| Crystal | Method | Remark | Result |
|---|---|---|---|
| Nb3Pt(111)/CdF2(111) | r2SCAN+rVV10 with HSE06 band edges | this method failed a lab check: a barrier's change between two metals on one substrate | Schottky barrier height for electrons 0.620 eV; Schottky barrier height for holes 4.60 eV |
| Ru4Si3(001)/ThO2(111) | r2SCAN+rVV10 with HSE06 band edges | this method failed a lab check: a barrier's change between two metals on one substrate | Schottky barrier height for electrons 2.16 eV; Schottky barrier height for holes 3.87 eV |
| Zr(0001) on BaO-ended BaZrO3(001) (cubic perovskite structure) | r2SCAN+rVV10 with HSE06 band edges | - | Schottky barrier height for electrons 0.433 eV |
| PrCd(100)/MgO(100) | r2SCAN+rVV10 with HSE06 band edges | this method failed a lab check: a barrier's change between two metals on one substrate; 4f levels left out | Schottky barrier height for electrons 1.83 eV; Schottky barrier height for holes 4.87 eV |
| Gd2BiO2(001)/CaS(100) | r2SCAN+rVV10 with HSE06 band edges | this method failed a lab check: a barrier's change between two metals on one substrate; 4f levels left out | Schottky barrier height for electrons 0.228 eV; Schottky barrier height for holes 3.17 eV |
| WSi2(110) contact to 1L PtSe2 | r2SCAN+rVV10 with HSE06 band edges | this method failed a lab check: a barrier's change between two contacts, against spectra | Schottky barrier height for electrons 0.883 eV; Schottky barrier height for holes 0.858 eV |
| P4/mmm FePt(001) on Pnma CaZrO3(100) | r2SCAN+rVV10 with HSE06 band edges | this method failed a lab check: a barrier's change between two metals on one substrate | Schottky barrier height for electrons 1.39 eV; Schottky barrier height for holes 4.25 eV |
| IrO2(110)/MgCl2(0001) | r2SCAN+rVV10 with HSE06 band edges | this method failed a lab check: a barrier's change between two metals on one substrate | Schottky barrier height for electrons 3.89 eV; Schottky barrier height for holes 3.11 eV |